At the self-consistent HSE06 on r2SCAN+rVV10 geometries level, a hexagonal wurtzite AlN(0001) slab between the Ti-terminated (111) surfaces of two TiN electrodes shorted together (MFM stack with abrupt interfaces, single-domain FE of 8 cation layers, rock-salt-phase TiN strained to the FE lattice) (remark: the same calculation in HSE06 missed its lab check; sensitive to spin; a hybrid is unreliable in the metal) shows an electron injection barrier at the electrode from which the polarization points away of 2.27 eV, an electron injection barrier at the electrode to which the polarization points of 2.64 eV, an EF − EV at the interface that the polarisation points away from of 3.41 eV and a φBp at the interface where P points from the film into the electrode of 3.04 eV.
According to TASK on r2SCAN+rVV10 geometries, a capacitor stack at 0 V (film: wurtzite AlN (0001), both electrodes: B-terminated TiB2 (0001)) (thickness = 8 cation planes, misfit strain applied to the AlB2-type TiB2 electrodes, abrupt interfaces and a single domain assumed) (remark: the same calculation in HSE06 missed its lab check) has an electron injection barrier at the electrode from which the polarization points away of 2.78 eV, an electron injection barrier at the electrode to which the polarization points of 4.12 eV, an EF − EV at the interface that the polarisation points away from of 3.26 eV and a φBp at the interface where P points from the film into the electrode of 1.92 eV.
At the spin-polarized r2SCAN+rVV10 on geometries relaxed without spin level, a hexagonal wurtzite Zn0.67Mg0.33O(0001) slab between the Ti-terminated (111) surfaces of two TiN electrodes shorted together (8 cation layers thick, ordered alloy with zigzag minority-cation chains, rock-salt TiN strained to match the film, single domain) (remark: the same calculation in HSE06 missed its lab check; the electrode is strained by up to 6.1%; an interface reacted; carriers spilled into the film in r2SCAN+rVV10, so barriers and fields reflect a pinned band edge, not the interface) shows an electron injection barrier at the electrode from which the polarization points away of -1.21 eV, an electron injection barrier at the electrode to which the polarization points of 0.39 eV, an EF − EV at the interface that the polarisation points away from of 3.33 eV and a φBp at the interface where P points from the film into the electrode of 1.72 eV.
According to RPBE on r2SCAN+rVV10 geometries, a polar Pca2_1 Hf0.5Zr0.5O2(001) slab between the (110) faces of two vanadium electrodes shorted together (8 cation layers thick, ordered alloy, bcc V strained to match the film, abrupt interfaces, single domain, polarization referenced to cubic fluorite) (remark: the same calculation in HSE06 missed its lab check) has an electron injection barrier at the electrode from which the polarization points away of 0.94 eV, an electron injection barrier at the electrode to which the polarization points of 0.50 eV, an EF − EV at the interface that the polarisation points away from of 3.21 eV and a φBp at the interface where P points from the film into the electrode of 3.66 eV.
According to PBEsol with a finer k-mesh on r2SCAN+rVV10 geometries, a shorted capacitor of polar (Pca21) ZrO2 (111) between Mo(111) electrodes (6 cation planes thick, bcc Mo strained to fit the film, abrupt single-domain model, polarization counted from cubic fluorite) (remark: the same calculation in HSE06 missed its lab check; the electrode is strained by up to 6.8%) has an electron injection barrier at the electrode from which the polarization points away of 0.62 eV, an electron injection barrier at the electrode to which the polarization points of 0.89 eV, an EF − EV at the interface that the polarisation points away from of 3.22 eV and a φBp at the interface where P points from the film into the electrode of 2.95 eV.
According to HSE06 band edges on the r2SCAN+rVV10 line-up, a hexagonal wurtzite AlN(0001) slab between the N-terminated (111) surfaces of two HfN electrodes shorted together (MFM stack with abrupt interfaces, single-domain FE of 8 cation layers, rock-salt-phase HfN strained to the FE lattice) (remark: this method missed its lab check) has an electron injection barrier at the electrode from which the polarization points away of 1.14 eV, an electron injection barrier at the electrode to which the polarization points of 2.79 eV, an EF − EV at the interface that the polarisation points away from of 4.57 eV and a φBp at the interface where P points from the film into the electrode of 2.92 eV.
According to r2SCAN+rVV10, a hexagonal wurtzite AlN(0001) slab between the C-terminated (111) surfaces of two TiC electrodes shorted together (MFM stack with abrupt interfaces, single-domain FE of 8 cation layers, rock-salt-phase TiC strained to the FE lattice) (remark: the same calculation in HSE06 missed its lab check) has an electron injection barrier at the electrode from which the polarization points away of 1.36 eV, an electron injection barrier at the electrode to which the polarization points of 4.07 eV, an EF − EV at the interface that the polarisation points away from of 3.63 eV and a φBp at the interface where P points from the film into the electrode of 0.92 eV.
According to RPBE on r2SCAN+rVV10 geometries, a polar Pca2_1 Hf0.5Zr0.5O2(001) slab between the (0001) faces of two rhenium electrodes shorted together (8-cation-layer ordered-alloy film, hcp Re coherently strained to it, single domain, atomically abrupt interfaces, cubic fluorite as the polarization reference) (remark: the same calculation in HSE06 missed its lab check; the electrode is strained by up to 5.5%) has an electron injection barrier at the electrode from which the polarization points away of 1.48 eV, an electron injection barrier at the electrode to which the polarization points of 2.04 eV, an EF − EV at the interface that the polarisation points away from of 2.70 eV and a φBp at the interface where P points from the film into the electrode of 2.14 eV.
According to PBEsol with a finer k-mesh on r2SCAN+rVV10 geometries, a wurtzite AlN(0001) thin-film capacitor with its top and bottom Ir(110) electrodes shorted together (film thickness 8 cation planes, face-centered cubic iridium strained in-plane to match the film, atomically sharp interfaces, single-domain state) (remark: the same calculation in HSE06 missed its lab check) has an electron injection barrier at the electrode from which the polarization points away of 2.80 eV, an electron injection barrier at the electrode to which the polarization points of 2.32 eV, an EF − EV at the interface that the polarisation points away from of 1.40 eV and a φBp at the interface where P points from the film into the electrode of 1.88 eV.
According to LDA on r2SCAN+rVV10 geometries, a shorted capacitor of wurtzite AlN (0001) between Ru(0001) electrodes (8 cation planes thick, hcp Ru strained to fit the film, abrupt single-domain model) (remark: the same calculation in HSE06 missed its lab check; sensitive to the k-mesh) has an electron injection barrier at the electrode from which the polarization points away of 2.62 eV, an electron injection barrier at the electrode to which the polarization points of 2.79 eV, an EF − EV at the interface that the polarisation points away from of 1.70 eV and a φBp at the interface where P points from the film into the electrode of 1.54 eV.
At the r2SCAN+rVV10 level, a P4mm BaTiO3(001) slab between two SrO-terminated SrRuO3(001) electrodes held at the same potential (13 cation layers, TiO2-terminated, cubic perovskite SrRuO3 strained to match the film, abrupt interfaces, single domain) (remark: the same calculation in HSE06 missed its lab check) shows an electron injection barrier at the electrode from which the polarization points away of 1.02 eV, an electron injection barrier at the electrode to which the polarization points of 0.48 eV, an EF − EV at the interface that the polarisation points away from of 1.17 eV and a φBp at the interface where P points from the film into the electrode of 1.72 eV.
At the RPBE on r2SCAN+rVV10 geometries level, ferroelectric orthorhombic (Pca2_1) ZrO2(111) sandwiched between short-circuited Pt(111) electrodes (single-domain film of 6 cation layers, sharp interfaces, fcc Pt electrodes strained to the film lattice, P relative to cubic fluorite) (remark: the same calculation in HSE06 missed its lab check) shows an electron injection barrier at the electrode from which the polarization points away of 2.02 eV, an electron injection barrier at the electrode to which the polarization points of 1.95 eV, an EF − EV at the interface that the polarisation points away from of 1.90 eV and a φBp at the interface where P points from the film into the electrode of 1.97 eV.
According to RPBE on r2SCAN+rVV10 geometries, an orthorhombic (Pca2_1) HfO2(001) ferroelectric capacitor with Mo-terminated MoN(0001) electrodes at zero bias (single-domain film of 8 cation layers, sharp interfaces, MoN (NiAs structure) strained to the film lattice, P relative to cubic fluorite) (remark: the same calculation in HSE06 missed its lab check; the electrode is strained by up to 5.7%) has an electron injection barrier at the electrode from which the polarization points away of 1.60 eV, an electron injection barrier at the electrode to which the polarization points of 2.02 eV, an EF − EV at the interface that the polarisation points away from of 3.00 eV and a φBp at the interface where P points from the film into the electrode of 2.57 eV.
At the HSE06 band edges on the r2SCAN+rVV10 line-up level, FE Hf0.5Zr0.5O2(001) (Pca2_1) between Si-terminated CoSi2(001) plates with no voltage across them (10-cation-layer single-domain film, chemically ordered alloy, fluorite-type CoSi2 electrodes strained to match it, atomically abrupt interfaces, cubic fluorite as the polarization reference) (remark: this method missed its lab check; the electrode is strained by up to 5.1%) shows an electron injection barrier at the electrode from which the polarization points away of 1.98 eV, an electron injection barrier at the electrode to which the polarization points of 1.93 eV, an EF − EV at the interface that the polarisation points away from of 3.76 eV and a φBp at the interface where P points from the film into the electrode of 3.81 eV.
According to spin-polarized r2SCAN+rVV10 on geometries relaxed without spin, a shorted capacitor of tetragonal (P4mm) PbTiO3 (001) between Rh(001) electrodes (17 cation planes thick, ending in TiO2, fcc Rh strained to fit the film, abrupt single-domain model) (remark: the same calculation in HSE06 missed its lab check; carriers spilled into the film in r2SCAN+rVV10, so barriers and fields reflect a pinned band edge, not the interface) has an electron injection barrier at the electrode from which the polarization points away of 0.67 eV, an electron injection barrier at the electrode to which the polarization points of -0.36 eV, an EF − EV at the interface that the polarisation points away from of 1.32 eV and a φBp at the interface where P points from the film into the electrode of 2.35 eV.
According to r2SCAN+rVV10, tetragonal (P4mm) BaTiO3(001) sandwiched between short-circuited Ir(001) electrodes (16 cation planes thick, ending in TiO2 below and BaO above, fcc Ir strained to fit the film, abrupt single-domain model, polarized toward the top interface) (remark: the same calculation in HSE06 missed its lab check) has an electron injection barrier at the electrode from which the polarization points away of 0.44 eV, an electron injection barrier at the electrode to which the polarization points of 0.99 eV, an EF − EV at the interface that the polarisation points away from of 1.79 eV and a φBp at the interface where P points from the film into the electrode of 1.25 eV.
According to RPBE on r2SCAN+rVV10 geometries, a wurtzite Al0.67Sc0.33N(0001) thin-film capacitor with its top and bottom Nb(110) electrodes shorted together (8 cation layers thick, ordered alloy with zigzag minority-cation chains, bcc Nb strained to match the film, abrupt interfaces, single domain) (remark: the same calculation in HSE06 missed its lab check; the electrode is strained by up to 5.1%) has an electron injection barrier at the electrode from which the polarization points away of 0.67 eV, an electron injection barrier at the electrode to which the polarization points of 0.76 eV, an EF − EV at the interface that the polarisation points away from of 2.30 eV and a φBp at the interface where P points from the film into the electrode of 2.21 eV.
According to r2SCAN+rVV10, a shorted capacitor of monoclinic (P21/c) Hf0.5Zr0.5O2 (001) between Ti-ended TiN(111) electrodes (8 cation planes thick, ordered alloy, clamped to the polar phase's lattice, twofold axis a along the polar phase's long axis, rock-salt TiN strained to fit the film, abrupt single-domain model) (remark: the same calculation in HSE06 missed its lab check) has a mean of the top- and bottom-electrode barrier heights for electrons of 0.52 eV and a two-interface average hole barrier Φh of 3.85 eV.
According to r2SCAN+rVV10, t-PbTiO3(001) (space group P4mm) between Ru-terminated RuAl(001) electrodes in short circuit (film: 17 cation layers, termination: PbO, electrodes: RuAl (CsCl prototype) strained to the film, model: abrupt single-domain) (remark: the same calculation in HSE06 missed its lab check; the electrode is strained by up to 8.0%) has an electron injection barrier at the electrode from which the polarization points away of 0.40 eV, an electron injection barrier at the electrode to which the polarization points of 0.59 eV, an EF − EV at the interface that the polarisation points away from of 1.66 eV and a φBp at the interface where P points from the film into the electrode of 1.47 eV.
At the r2SCAN+rVV10 level, a wurtzite Al0.67Sc0.33N(0001) thin-film capacitor with its top and bottom Pt(001) electrodes shorted together (film: 8 cation layers, single domain, alloy ordering: zigzag minority-cation chains, electrodes: FCC Pt strained to film, interfaces: abrupt) (remark: the same calculation in HSE06 missed its lab check; the electrode is strained by up to 5.8%) shows an electron injection barrier at the electrode from which the polarization points away of 1.83 eV, an electron injection barrier at the electrode to which the polarization points of 2.03 eV, an EF − EV at the interface that the polarisation points away from of 1.36 eV and a φBp at the interface where P points from the film into the electrode of 1.16 eV.
At the PBEsol on r2SCAN+rVV10 geometries level, a shorted capacitor of wurtzite GaN (0001) between O-ended IrO2(101) electrodes (8 cation planes thick, rutile IrO2 strained to fit the film, single domain) (remark: the same calculation in HSE06 missed its lab check; the electrode is strained by up to 5.6%; an interface reacted; in GaN, electron barriers came out too high and hole barriers too low) shows an electron injection barrier at the electrode from which the polarization points away of 0.50 eV, an electron injection barrier at the electrode to which the polarization points of 1.10 eV, an EF − EV at the interface that the polarisation points away from of 1.42 eV and a φBp at the interface where P points from the film into the electrode of 0.82 eV.
According to LDA on r2SCAN+rVV10 geometries, a wurtzite AlN(0001) thin-film capacitor with its top and bottom Al(111) electrodes shorted together (film thickness 8 cation planes, face-centered cubic aluminum strained in-plane to match the film, atomically sharp interfaces, single-domain state) (remark: the same calculation in HSE06 missed its lab check; an electrode reconstructed) has an electron injection barrier at the electrode from which the polarization points away of 1.90 eV, an electron injection barrier at the electrode to which the polarization points of 1.97 eV, an EF − EV at the interface that the polarisation points away from of 2.42 eV and a φBp at the interface where P points from the film into the electrode of 2.36 eV.
At the r2SCAN+rVV10 level, tetragonal (P4mm) BaTiO3(001) sandwiched between short-circuited Ag(001) electrodes (17 cation planes thick, ending in BaO, fcc Ag strained to fit the film, abrupt single-domain model) (remark: the same calculation in HSE06 missed its lab check; sensitive to the k-mesh) shows an electron injection barrier at the electrode from which the polarization points away of 1.25 eV, an electron injection barrier at the electrode to which the polarization points of 0.49 eV, an EF − EV at the interface that the polarisation points away from of 0.96 eV and a φBp at the interface where P points from the film into the electrode of 1.72 eV.
At the PBEsol on r2SCAN+rVV10 geometries level, an orthorhombic (Pca2_1) Hf0.5Zr0.5O2(001) ferroelectric capacitor with W-terminated WN(0001) electrodes at zero bias (8 cation planes in the ordered alloy film, lattice mismatch taken up by straining the NiAs-type WN, sharp-interface monodomain model, polarization relative to the cubic fluorite parent) (remark: the same calculation in HSE06 missed its lab check; the electrode is strained by up to 7.2%) shows an electron injection barrier at the electrode from which the polarization points away of 1.86 eV, an electron injection barrier at the electrode to which the polarization points of 1.80 eV, an EF − EV at the interface that the polarisation points away from of 2.19 eV and a φBp at the interface where P points from the film into the electrode of 2.25 eV.